Within HSE06 on r2SCAN geometries, an In atom (bonded to 4 O; to 5 O without the defect; 3.29 Å from the defect) at an O vacancy (charge +2; the missing O was bonded to 2 In and 1 Zn; nearest metals Zn at 2.3 Å, In at 2.5 Å, In at 2.9 Å, Zn at 3.2 Å and In at 3.2 Å) in a-InZnO (In:Zn = 5:1) (remark: such values missed their lab check, which had only other elements; a learned potential made the glass) is found to have a ¹¹⁵In quadrupole coupling C_Q (eQV_zz/h) of -228 MHz.
Within HSE06, Mg on Si's site next to Si on C's site in 4H-SiC in P63mc (on the quasi-cubic site of C and the quasi-cubic site of Si, net spin 1 μB at charge +1 and 0 μB at charge 0, in a metastable form at charge +1) (remark: one charge is never the lowest (negative U); such energies were too low in their lab check) is found to have a photon energy of vertical emission on electron capture at charge +1, if radiative of 2.17 eV, a vertical excitation energy from the defect level to the CBM, initial charge state 0 of 2.94 eV, an Eem for hole capture at q = 0 (vertical, if radiative) of 0.20 eV and a vertical valence-band-to-defect transition energy, initial charge +1 of 0.97 eV.
An O atom (of a hydroxyl; neighbours Ga at 2.01 Å (which has 5 O), In at 2.18 Å (6 O), In at 2.38 Å (6 O); H at 0.972 Å; 0.97 Å from the defect) at interstitial H (charge +1; as a hydroxyl; nearest metals Ga at 2.5 Å, In at 2.6 Å, In at 2.8 Å, In at 2.8 Å and In at 3.1 Å) in amorphous multicomponent oxide with In, Ga and Zn cations in a mole ratio of 2:3:1 was studied in LAK with a full core hole on r2SCAN geometries (remark: such values missed their lab check; a learned potential made the glass), where its oxygen K-edge absorption threshold shift ΔE relative to the same atom in the absence of the defect equals 2.21 eV and its change in oxygen K-edge X-ray absorption centroid energy from that of the same atom without the defect equals 0.85 eV.
An O atom (bonded to 3 Al at 1.83 to 2.03 Å; 1.4 Å from the defect's centre; 2.4 Å into the amorphous Al2O3 from the interface at the N face (000-1) of Al0.25Ga0.75N) at an O vacancy (charge +2; 1.7 Å into the amorphous Al2O3 from the interface at the N face (000-1) of Al0.25Ga0.75N) in a stack of Al2O3 on Al0.25Ga0.75N(0001) was studied in r2SCAN ΔSCF on HSE06 geometries (remark: atoms' shifts narrowly missed their lab check; one small model of the interface; the glass has partly ordered; includes a wider rearrangement of the stack), where its O 1s BE shift vs. the same atom without the defect equals 1.45 eV.
Within HSE06 on r2SCAN geometries, tin dioxide in P4₂/mnm, tetragonal (rutile-type structure, in shear on (001) along [010], other stresses relaxed) (remark: on a coarse k-mesh that may miss the band edges) is found to have an energy gap Eg at the strain of maximum r2SCAN stress of 1.69 eV.
An O atom (neighbours Ga at 1.92 Å (which has 4 O), Ga at 1.92 Å (4 O), Zn at 2.04 Å (5 O), Zn at 2.08 Å (4 O)) in a-GaZnO (Ga:Zn = 1:1) (defect-free, quenched sample 3) was studied in r2SCAN ΔSCF (remark: not checked against measurements; a learned potential made the glass), where its O 1s core-level binding energy shift relative to the O average in the defect-free film equals 0.39 eV.
Within HSE06, iron replacing magnesium in rock-salt magnesium oxide (net spin 4 μB at charge 0 and 3 μB at charge -1) (remark: such values missed their lab check) is found to have a luminescence band width at 0 K for capture of a hole by the defect with charge -1 of 0.72 eV.
a Si dangling bond (backed by three O) with added NH2 near the interface of nitrided SiO2 on Si(001) (5.9 Å into the amorphous SiO2 from interface 1) was studied in r²SCAN (remark: one site in one model; this method missed its lab check), where its equilibrium N-H bond length, charge state 0 equals 0.999 Å, its N-H stretch harmonic vibrational frequency in the 0 charge state equals 3706 1/cm, its anharmonic N-H stretch wavenumber, charge state 0 equals 3567 1/cm, its harmonic N-D stretching-mode wavenumber in the 0 charge state equals 2708 1/cm and its anharmonically corrected N-D stretch wavenumber for charge state 0 equals 2633 1/cm.
Within binary-encounter-Bethe (BEB) theory on G0W0 levels//ωB97X-D3(BJ), gaseous RuCl(OH) (name: chloro(hydroxo)ruthenium) (remark: not checked against measurements) is found to have a k_ion (Maxwellian electrons, kBT = 2 eV) of 3.2e-16 m³/s, a k_ion (Maxwellian electrons, kBT = 3 eV) of 2.6e-15 m³/s, a k_ion (Maxwellian electrons, kBT = 5 eV) of 1.7e-14 m³/s and a k_ion (Maxwellian electrons, kBT = 10 eV) of 8.3e-14 m³/s.
Mg on Al's site next to interstitial H in wurtzite AlN in P63mc (net spin 1 μB at charge -1 and 0 μB at charge -2) was studied in DD-r2SCAN (remark: one charge is never the lowest (negative U); the pair isn't bound at some charges; such barriers missed their lab check, and real ones can be far lower), where its classical electron capture barrier at charge -1 from the configuration coordinate diagram equals 0.38 eV, its Marcus barrier height for electron trapping at the defect with charge -1 equals 0.54 eV and its ΔEb for h⁺ capture (Marcus), initial charge state -2 equals 0.61 eV.
the reaction Hf(CH3O)(MeCp)2(NH2)* + H* → Hf(MeCp)2(NH2)* + CH3OH* on Hf/N-terminated HfN(100) was studied in optB88-vdW//rev-vdW-DF2 (remark: this method puts whole depositions too far uphill), where its reaction energy at infinite separation of the adsorbed species equals 1.99 eV.
Within RPBE//rev-vdW-DF2, HCOO on Mo(321) at an initial Cp coverage of 2.4 nm⁻² (1.67 nm² cell) (remark: the same calculation in rev-vdW-DF2 missed its lab check on clean surfaces; the layer has a lower arrangement that the search missed) is found to have a reaction energy to form it from the gases H₂O, CH₄ and H₂ of 0.88 eV.
gaseous ZnH(NEt2) (name: (diethylamido)hydridozinc) was studied in G0W0@ωB97X-D3(BJ)//ωB97X-D3(BJ), where its negative of the energy of occupied level 1 relative to vacuum, counted from the highest, degenerate levels grouped equals 7.8 eV.
F on N's site next to In on Ga's site in wurtzite GaN in P63mc (charge +1, spin 1/2, about Cs symmetry, nucleus: Ga with 4 N at 1.93 to 1.97 Å, 5.52 Å from the atom with the most spin, mean of 2 alike) was studied in DD-PBE0 on HSE06 geometries (remark: this charge is never the stable one), where its ⁶⁹Ga quadrupole coupling constant equals 8.53 MHz and its spin density integrated over the atom's Voronoi cell equals 0.003 electrons.
A C atom (in C6H18N3Sn; bonded to 3 H and N; C-N 1.45 Å; one of 4 alike) of reacted Sn(NMe2)4 (split into C6H18N3Sn (on In) and C2H6N (on P)) on bare InP(110) (coverage 0.68 per nm²) was studied in HSE06 ΔSCF on r2SCAN+rVV10 geometries (remark: its lab check passed, but had no case like this; other products may be lower), where its C 1s binding energy (referenced to the vacuum level of the adsorbate-free surface, calibrated to one measured line) equals 290.24 eV.
The band of the O-H stretch of hydrogen-bonded OH bonded to two Hf (the higher in wavenumber of 2 such; one mode per cell) at the reacting site after the step O-H* + MoO2Cl2 → O-MoO2Cl* + HCl on amorphous HfO₂ surface with 6.7 OH groups per nm² (1.2 nm² cell) was studied in r2SCAN+rVV10 (remark: not checked against measurements; one small patch, and a learned potential made the glass; the product may have lower forms), where its integrated IR absorption intensity per cell, polarised along the surface normal equals 36 km/mol.
Within BEEF-vdW on rev-vdW-DF2 geometries, an ordered monolayer of the carboxylic acid C9H18O2 (R-COOH → RCOO* + ½ H2, R = octyl) on pristine Nb(110) (5.21 molecules per nm², 2 per cell) (remark: this kind of calculation missed its lab check; such changes were mostly too negative; a carboxylate has bent over, and binds through its carbon too) is found to have a work function shift relative to the uncoated surface of -1.01 eV.
Within RPBE//rev-vdW-DF2, the reaction Al(C2H5)(dmap)* → Al(dmap)* + C2H5* on Al-terminated NiAl(100) (dmap: 1-dimethylamino-2-propoxide) (remark: this method puts whole depositions too far uphill) is found to have a reaction energy at infinite separation of the adsorbed species of -0.49 eV.
the transition state of the gas-phase protolysis Al(CH3CH(CH3)O)(CH3)2 + HBr → Al(CH3CH(CH3)O)(CH3)Br + CH4 (singlet path) was studied in ωB97X-D3(BJ), where its distance between the H and C atoms of the bond being made equals 1.69 Å and its Mayer bond order of the forming H-C bond equals 0.19.
Within HISS, a V_O–2F complex near the a-Al₂O₃/β-Ga₂O₃(2̄01) interface (1.1 Å into the β-Ga2O3 from interface 1) (remark: one site in one model; includes a wider rearrangement of the stack; not checked against measurements) is found to have a −ΔE for the capture of 2 free F atoms, with q = +2 before and after capture of 7.00 eV, a binding energy (positive if bound) relative to 2 free F atoms (Fermi level at the VBM of β-Ga2O3) of 7.00 eV and a binding energy (positive if bound) relative to 2 free F atoms (Fermi level at mid-gap of β-Ga2O3) of 7.00 eV.
Within optB88-vdW//rev-vdW-DF2, HI adsorbed on the (111) face of rhodium with an existing adlayer of 1.9 acac/nm² (1.57 nm² cell, acac: acetylacetonate) (remark: the same calculation in rev-vdW-DF2 missed its lab check on clean surfaces; an adsorbed state may be short-lived; the clean surface's cell may differ in width) is found to have a change in adsorption energy relative to the clean surface (positive = weaker binding) of 0.07 eV.
Within DD-r2SCAN, bismuth replacing silicon in sinoite (disilicon dinitride oxide) (net spin 0 μB at charge -1 and 1 μB at charge -2) (remark: it has rearranged away from the named sites; one charge is never the lowest (negative U)) is found to have a (-1/-2) thermodynamic transition level above the valence band edge of 6.93 eV and a (-1/-2) thermodynamic transition level below the conduction band edge of 1.11 eV.
The ligand transfer F* + CH3COCl → Cl* + CH3COF, which hands Cl to a top Zn atom (originally bonded to 4 F and 1 O) on fluorinated wurtzite ZnO(10-10), with 11.9 F per nm² (1.34 nm² cell) was studied in r2SCAN+rVV10 (remark: this method missed its lab check on barriers; a higher saddle may lie on the way; other bonds change too; the barrier may be largely the molecule's release from another site; the surface is metastable, as it has a lower form), where its intrinsic activation energy (relative to the adsorbed reactant) equals 0.22 eV.
Within RPBE//rev-vdW-DF2, *SiBr₂CH₃ → *SiBrCH₃ + *Br over W(110) (remark: further bonds break past the saddle; the top lies below the separated reactants or products) is found to have an activation barrier relative to the adsorbed reactant of 0.03 eV.